[r²SCAN ΔSCF on r²SCAN+rVV10 geometries] bare CoSi2(111) slab whose topmost trilayer is Si–Co–Si, surface Co atom (bonded to 7 Si, and to Ni of the adsorbate; 0.5 Å below the adsorbate-free surface's top heavy atom) beside intact adsorbed NiCp2, coverage 0.91 per nm² (remark: its lab check passed, but had no case like this; partly dissociated, with a bond stretched by over 18%; its calibration, in a metal, may not carry over): BE(Co 2p3/2) relative to the Fermi edge with single-line experimental calibration = 778.28 eV
[DFT (r2SCAN)] amorphous In-Zn-O with In:Zn = 2:1, O atom (bonded to 2 In and 2 Zn; 3.57 Å from the defect) at interstitial H (charge -1; as H on metal; nearest metals Zn at 1.6 Å, Zn at 2.4 Å, In at 2.7 Å, In at 3.3 Å and In at 3.4 Å) (remark: such values missed their lab check; a learned potential made the glass; usually not the lowest form at this charge): nuclear quadrupole coupling constant C_Q of ¹⁷O = -1.67 MHz, quadrupolar asymmetry parameter η_Q = 0.51
[LAK on r²SCAN geometries] amorphous In-Ga-O with In:Ga = 3:1, In atom (bonded to 5 O at 2.00 to 2.25 Å), defect-free, quenched sample 5 (remark: such values missed their lab check, which had only other elements; a learned potential made the glass): C_Q(¹¹⁵In) = 317 MHz
[HSE06 ΔSCF on r²SCAN geometries] amorphous In-Zn oxide (In:Zn = 1:5), Zn atom (neighbours O at 1.94, 1.97 and 2.09 Å; H at 1.66 Å; nearest metal Zn at 2.46 Å; 1.66 Å from the defect) at interstitial H (charge -1; as H on metal; nearest metals Zn at 1.7 Å, Zn at 1.7 Å, Zn at 2.6 Å, In at 2.6 Å and In at 3.3 Å) (remark: not checked against measurements; a learned potential made the glass; usually not the lowest form at this charge; without the cell's charged background, about 0.2 eV higher per unit of positive charge): Zn 2p core-level binding energy shift relative to the Zn average in the defect-free film = 0.51 eV